r2SCAN+rVV10 predicts that GeS [P63mc] (at 600 K) has an a-axis phonon thermal conductivity κ<sub>ph</sub> of 3.0 W/m-K, a κ<sub>L</sub> along b of 3.0 W/m-K and a LTC along the c-axis of 0.69 W/m-K.

r2SCAN+rVV10 predicts that Ba<sub>4</sub>SnSb<sub>4</sub> [P4<sub>2</sub>/nmc] (T/K = 300) has an a-axis phonon thermal conductivity κ<sub>ph</sub> of 1.2 W/m-K, a κ<sub>L</sub> along b of 1.2 W/m-K and a LTC along the c-axis of 1.0 W/m-K.

r²SCAN predicts that SrAgF4 [I4/mcm] (at 300 K) has a lattice thermal conductivity κ<sub>L</sub> of 3.3 W/m-K, a lattice contribution to thermal conductivity in the isotopically pure limit of 3.3 W/m-K, a lattice thermal conductivity including grain-boundary scattering (100 nm grains) of 2.2 W/m-K, a thermal diffusivity of the lattice of 1.4 mm²/s, an isochoric heat capacity Cv of 2.41 MJ/(m³ K) and an anharmonic phonon linewidth as a percentage of phonon frequency (weighted by heat capacity) of 3.4.

r²SCAN predicts that Ga<sub>3</sub>O<sub>3</sub>(PO<sub>4</sub>) [R3m] (T/K = 300) has a lattice thermal conductivity κ<sub>L</sub> of 6.3 W/m-K, a lattice contribution to thermal conductivity in the isotopically pure limit of 6.3 W/m-K, a lattice thermal conductivity including grain-boundary scattering (100 nm grains) of 4.3 W/m-K, a thermal diffusivity of the lattice of 2.4 mm²/s, an isochoric heat capacity Cv of 2.57 MJ/(m³ K) and an anharmonic phonon linewidth as a percentage of phonon frequency (weighted by heat capacity) of 2.1.